HSE06 ΔSCF on r2SCAN+rVV10 geometries predicts that a Si atom (in Cl3Si; bonded to 3 Cl, and to O of the surface) of reacted SiCl4 (split into Cl3Si (on La and O) and Cl (on La)) on clean (0001) surface of hexagonal La$_2$O$_3$ (coverage 0.83 per nm²) (remark: not checked against measurements; other products may be lower; a little less sure, as it converged slowly) has a Si 2p3/2 binding energy shift relative to Si bonded to 4 Cl in gas-phase SiCl$_4$ of -1.96 eV.
HSE06 ΔSCF on r2SCAN+rVV10 geometries predicts that a Si atom (in Cl5H5HfN3Si2; bonded to 3 Cl and Si) of the adsorbed product of the step Hf-N-H* + Si2Cl6 → Hf-N-Si(SiCl3)Cl2* + HCl (earlier: HfCl4 binds at N-H and loses Cl as HCl, then NH3 replaces the grafted group's Cl with NH2, releasing HCl (three times); SiCl3 = trichlorosilyl) on NH$_2$- and NH-covered beta-phase Si$_3$N$_4$(0001) (6.0 and 6.0 per nm², respectively) (coverage 0.67 per nm²) (remark: not checked against measurements; the product may have lower forms) has a Si 2p3/2 core-electron binding energy shift (ΔCEBE) relative to Si bound to 3 Cl and Si in an isolated Si$_2$Cl$_6$ molecule of -3.24 eV.
HSE06 ΔSCF on r2SCAN+rVV10 geometries predicts that a Si atom (in Cl3Si; bonded to 3 Cl, and to O of the surface) of reacted SiCl4 (split into Cl3Si (on O) and CH3Cl (with CH3 from the slab, with no bond to the surface)) on OCH$_3$-functionalized α-cristobalite SiO$_2$(101) (4.9 groups/nm²) (coverage 0.61 per nm²) (remark: not checked against measurements; other products may be lower) has a Si 2p3/2 binding energy shift relative to Si bonded to 4 Cl in gas-phase SiCl$_4$ of -1.61 eV.
r2SCAN ΔSCF on r2SCAN+rVV10 geometries gives a Si atom (bonded to 2 H and 2 I, and to N of the surface) of intact adsorbed SiH2I2 on bare cubic TaN(100), distorted (coverage 0.65 per nm²) (remark: not checked against measurements; the thin slab distorts; the surface is metastable, as it has a lower form; the slab is probably too thin, so it may be 0.4 eV off; at best metastable, as a reacted form is lower) a Si 2p3/2 CLS (reference: Si bonded to 2 H and 2 I in SiH$_2$I$_2$ gas, adsorbate-free surface WF added) of -2.91 eV, a ΔE$_B$(Si 2p3/2), initial-state part (vs. Si bound to 2 H and 2 I in gas-phase SiH$_2$I$_2$, adsorbate-free surface WF added) of -0.67 eV and a final-state (screening) part of the Si 2p3/2 shift (relative to Si bonded to 2 H and 2 I in gaseous SiH2I2, after adding the adsorbate-free surface's work function) of -2.24 eV.
r2SCAN ΔSCF on r2SCAN+rVV10 geometries gives a Si atom (bonded to 2 H and 2 N) of intact adsorbed SiH2(NHtBu)2 on HfO$_2$(-111) (monoclinic, fluorinated, F coverage 18.3 nm⁻²) (coverage 0.76 per nm²) (remark: not checked against measurements; the surface is metastable, as it has a lower form; a bond of the surface opens) a core-level Si 2p3/2 binding-energy shift (relative to Si bonded to 2 H and 2 N in gaseous SiH2(NHtBu)2) of 0.60 eV, an initial-state part of the Si 2p3/2 shift (relative to Si bonded to 2 H and 2 N in gaseous SiH2(NHtBu)2) of 1.71 eV and a final-state (screening) part of the Si 2p3/2 shift (relative to Si bonded to 2 H and 2 N in gaseous SiH2(NHtBu)2) of -1.11 eV.
PBEsol ΔSCF on r2SCAN+rVV10 geometries gives a Si atom (bonded to 3 H and Si) of intact adsorbed Si2H6 on hydroxyl-covered monoclinic ZrO$_2$(-111) with a bridging OH density of 4.5 × 10¹⁴ cm⁻² (coverage 0.75 per nm²) (remark: not checked against measurements; a bond of the surface opens) a Si 2p3/2 core-electron binding energy shift (ΔCEBE) relative to Si bound to 3 H and Si in an isolated Si$_2$H$_6$ molecule of -2.35 eV.
r2SCAN ΔSCF on r2SCAN+rVV10 geometries gives a Si atom (in Cl5Si2; bonded to 3 Cl and Si) of the adsorbed product of the step Si-H* + Si2Cl6 → Si-Si(SiCl3)Cl2* + HCl (SiCl3 = trichlorosilyl) on Si0.5Ge0.5(100)-(2×1), with one H on each dimer atom (coverage 0.82 per nm²) (remark: not checked against measurements; one random arrangement of the alloy; the product may have lower forms) a Si 2p3/2 core-electron binding energy shift (ΔCEBE) relative to Si bound to 3 Cl and Si in an isolated Si$_2$Cl$_6$ molecule of -1.76 eV, an initial-state Si 2p3/2 binding energy shift with respect to Si bound to 3 Cl and another Si in gaseous Si$_2$Cl$_6$ of -0.39 eV and a relaxation contribution to the Si 2p3/2 chemical shift, referenced to silicon bonded to 3 Cl and one Si in the free Si$_2$Cl$_6$ molecule of -1.37 eV.
r2SCAN ΔSCF on r2SCAN+rVV10 geometries predicts that a Si atom (in Cl3Si; bonded to 3 Cl, and to Pt of the surface) of reacted SiHCl3 (split into Cl3Si (on Pt) and H (on Pt)) on bare Pt(111) (coverage 0.94 per nm²) (remark: not checked against measurements; other products may be lower) has a vacuum-referenced Si 2p3/2 BE shift (WF of the adsorbate-free surface added) from Si coordinated to H and 3 Cl in SiHCl$_3$ vapor of -2.32 eV, an initial-state part of the Si 2p3/2 shift (relative to Si bonded to H and 3 Cl in gaseous SiHCl3, after adding the adsorbate-free surface's work function) of 0.45 eV and a final-state (screening) part of the Si 2p3/2 shift (relative to Si bonded to H and 3 Cl in gaseous SiHCl3, after adding the adsorbate-free surface's work function) of -2.77 eV.
HSE06 ΔSCF on r2SCAN+rVV10 geometries predicts that a Si atom (in C3H9Si; bonded to 3 C, and to O of the surface) of reacted SiMe3Cl (split into C3H9Si (on O) and Cl (on Ga)) on bare β-Ga2O3(010) (coverage 0.73 per nm²) (remark: not checked against measurements; the surface is metastable, as it has a lower form; other products may be lower) has a core-level shift (CLS) of Si 2p3/2 relative to the Si atom with 3 C and one Cl as nearest neighbors in the free Me3SiCl molecule of -0.07 eV.
r2SCAN ΔSCF on r2SCAN+rVV10 geometries gives a Si atom (in SiH3; bonded to 3 H, and to O of the surface) of the adsorbed product of the step O-H* + SiH3(NiPr2) → O-SiH3* + HNiPr2 on (10-10)-oriented AlN whose outermost Al atoms each carry one OH and whose outermost N atoms each carry one H (coverage 1.08 per nm²) (remark: not checked against measurements; the surface is metastable, as it has a lower form; the product may have lower forms) a Si 2p3/2 binding energy shift relative to Si bonded to 3 H and N in gas-phase SiH$_3$(NiPr$_2$) of -0.28 eV, a ΔE$_{IS}$(Si 2p3/2) vs. Si bonded to 3 H and N in gaseous SiH$_3$(NiPr$_2$) of 0.40 eV and a final-state (screening) contribution to the Si 2p3/2 core-level shift relative to Si bonded to 3 H and N in gaseous SiH$_3$(NiPr$_2$) of -0.68 eV.
all-electron r2SCAN ΔSCF on r2SCAN+rVV10 geometries predicts that a Si atom (bonded to 3 H and Si; one of 2 alike) of gaseous trisilane (Si3H8) (isolated molecule) has a Si 2p3/2 binding energy shift relative to Si bonded to 4 H in gas-phase SiH$_4$ of -0.65 eV.
RPBE ΔSCF on r2SCAN+rVV10 geometries gives a Si atom (in C3H9Si; bonded to 3 C, and to Pd of the surface) of reacted SiHMe3 (split into C3H9Si (on Pd) and H (on Pd)) on clean Pd(111) (coverage 0.95 per nm²) (remark: not checked against measurements; other products may be lower) a core-level Si 2p3/2 binding-energy shift (relative to Si bonded to H and 3 C in gaseous SiHMe3, after adding the adsorbate-free surface's work function) of -1.65 eV.
PBEsol ΔSCF on r2SCAN+rVV10 geometries gives a Si atom (bonded to 2 H and 2 N) of intact adsorbed SiH2(NEt2)2 on bare Ir(111) (coverage 0.63 per nm²) (remark: not checked against measurements; at best metastable, as a reacted form is lower; a charge-transfer final state, so the main line may lie higher) a core-level Si 2p3/2 binding-energy shift (relative to Si bonded to 2 H and 2 N in gaseous SiH2(NEt2)2, after adding the adsorbate-free surface's work function) of 0.26 eV.
PBEsol ΔSCF on r2SCAN+rVV10 geometries gives a Si atom (in Cl3Si; bonded to 3 Cl, and to P of the surface) of the adsorbed product of the step Si2Cl6 → SiCl3* + SiCl3* (SiCl3 = trichlorosilyl) on pristine InP(110) (coverage 0.68 per nm²) (remark: not checked against measurements; the product may have lower forms) a Si 2p3/2 core-electron binding energy shift (ΔCEBE) relative to Si bound to 3 Cl and Si in an isolated Si$_2$Cl$_6$ molecule of -1.37 eV.
HSE06 ΔSCF on r2SCAN+rVV10 geometries predicts that a Si atom (in Cl5Si2; bonded to 2 Cl and Si, and to Ge of the surface) of reacted Si2Cl6 (split into Cl5Si2 (on Ge) and Cl (on Ge)) on bare Ge(100) in the p(2×2) buckled-dimer reconstruction (coverage 0.78 per nm²) (remark: not checked against measurements; other products may be lower) has a Si 2p3/2 core-electron binding energy shift (ΔCEBE) relative to Si bound to 3 Cl and Si in an isolated Si$_2$Cl$_6$ molecule of -2.80 eV.
PBEsol ΔSCF on r2SCAN+rVV10 geometries gives a Si atom (in SiH; bonded to H, and to 4 Cu of the surface) of the adsorbed product of the step SiH2* → SiH* + H* (earlier: SiH4 dissociates at its bond to H, then the fragment gives H to the face) on bare Cu(111) (coverage 1.14 per nm²) (remark: not checked against measurements; the product may have lower forms) a XPS chemical shift of Si 2p3/2 vs. Si bonded to 4 H in SiH$_4$(g) (adsorbate-free surface work function added) of -3.07 eV.
r2SCAN ΔSCF on r2SCAN+rVV10 geometries gives a Si atom (bonded to 3 H, and to 2 Ti of the surface) of intact adsorbed SiH3 on pristine TiN(100) (coverage 0.86 per nm²) (remark: not checked against measurements) a XPS chemical shift of Si 2p3/2 vs. Si bonded to 4 H in SiH$_4$(g) (adsorbate-free surface work function added) of -4.59 eV, an initial-state Si 2p3/2 binding energy shift (vs. Si bound to 4 H in gaseous SiH$_4$, work function of the adsorbate-free surface added) of -1.47 eV and a final-state (FS) term of the Si 2p3/2 CLS (ref. Si bound to 4 H in SiH$_4$ gas, adsorbate-free surface WF added) of -3.12 eV.
r2SCAN ΔSCF on r2SCAN+rVV10 geometries gives a Si atom (bonded to 3 C and Cl) of intact adsorbed SiMe3Cl on bare amorphous Al2O3 (coverage 0.90 per nm²) (remark: not checked against measurements; one small patch, and a learned potential made the glass; at best metastable, as a reacted form is lower) a core-level shift (CLS) of Si 2p3/2 relative to the Si atom with 3 C and one Cl as nearest neighbors in the free Me3SiCl molecule of 0.56 eV, an initial-state part of the Si 2p3/2 shift relative to Si bonded to 3 C and Cl in gaseous SiMe3Cl of 1.35 eV and a ΔE$_{FS}$(Si 2p3/2) relative to Si bonded to 3 C and Cl in gaseous SiMe3Cl of -0.79 eV.
HSE06 ΔSCF on r2SCAN+rVV10 geometries gives a Si atom (in Cl3Si; bonded to 3 Cl, and to O of the surface) of the adsorbed product of the step Si2Cl6 → SiCl3* + SiCl3* (SiCl3 = trichlorosilyl) on pristine (10-10)-oriented slab of wurtzite-phase ZnO (coverage 0.75 per nm²) (remark: not checked against measurements; the product may have lower forms) a Si 2p3/2 core-electron binding energy shift (ΔCEBE) relative to Si bound to 3 Cl and Si in an isolated Si$_2$Cl$_6$ molecule of -0.53 eV.
HSE06 ΔSCF on r2SCAN+rVV10 geometries gives a Si atom (in Cl3Si; bonded to 3 Cl, and to As of the surface) of reacted SiCl4 (split into Cl3Si (on As) and Cl (on Ga)) on pristine In$_{0.5}$Ga$_{0.5}$As(110) (coverage 0.69 per nm²) (remark: not checked against measurements; the alloy is an ordered stand-in; other products may be lower) a Si 2p3/2 binding energy shift relative to Si bonded to 4 Cl in gas-phase SiCl$_4$ of -2.51 eV.
RPBE ΔSCF on r2SCAN+rVV10 geometries predicts that a Si atom (in SiH; bonded to H, and to 4 Ta of the surface) of reacted SiH4 (split into SiH (on Ta) and 3 × H (on Ta)) on clean Ta(110) (coverage 0.81 per nm²) (remark: not checked against measurements; other products may be lower) has a XPS chemical shift of Si 2p3/2 vs. Si bonded to 4 H in SiH$_4$(g) (adsorbate-free surface work function added) of -4.08 eV.
RPBE ΔSCF on r2SCAN+rVV10 geometries gives a Si atom (bonded to 3 H and Cl, and to Ti of the surface) of intact adsorbed SiH3Cl on bare (001) surface of C54-TiSi$_2$ (coverage 0.64 per nm²) (remark: not checked against measurements; the thin slab distorts; the surface is metastable, as it has a lower form; at best metastable, as a reacted form is lower) a ΔBE(Si 2p3/2) vs. Si bonded to 3 H and Cl in SiH$_3$Cl(g) (adsorbate-free surface work function added) of -3.87 eV.